First-principles data

| Compound | Space group | Theory | Result |
|---|---|---|---|
| Fe2RhIr6 | P-1 | DFT (r2SCAN) | avg. Bader vol. (Fe) 9.4 Å^3; avg. Bader vol. (Rh) 13.3 Å^3; avg. Bader vol. (Ir) 15.3 Å^3 |
| Sc8C3O3N | R-3m, #166 | DFT (r2SCAN) | λ_dip (reflectance) 670 nm; R_min at the reflectivity dip 26 % |
| Rh-Zn-Ga compound Rh2Zn6Ga | C2/m, #12 | DFT (r2SCAN) | elastic constant C11 179 GPa; elastic constant C12 97.5 GPa; elastic constant C13 109 GPa; elastic constant C22 184 GPa; elastic constant C23 136 GPa; elastic constant C33 169 GPa |
| strontium platinum zinc silicide (SrPt2ZnSi2) | P-3m1, #164 | DFT (r2SCAN) | density of states at the Fermi energy including spin-orbit interaction 0.28 per eV per atom |
| Nb-Rh-In compound NbRh4In3 | I4/mmm, #139 | DFT (r2SCAN) | unscreened intraband plasma energy 2.50 eV; smallest principal Drude plasma energy ħω_p 2.28 eV; position of the lowest plasmon resonance 13.06 eV; solar absorptivity of the opaque material 45 %; VLT (10 nm film) 15 %; width of the hyperbolic region 0.00 eV |
| Pu2HCl3 | C2/m | DFT (r2SCAN) | magnitude of the Pu spin magnetic moment with spin-orbit coupling 4.69 μB; net spin moment μ_S from a spin-orbit calculation 11.71 μB per formula unit |
| sodium radium bromide (Na4RaBr6) | Cmcm, #63 | r²SCAN+rVV10 | mean Bader charge on sodium atoms 0.87 e; mean Bader charge on radium atoms 1.59 e; mean Bader charge on bromine atoms -0.85 e |
| BiPdIrO6 | P42nm | DFT (r2SCAN) | magnetic moment 0.14 Bohr magnetons per atom |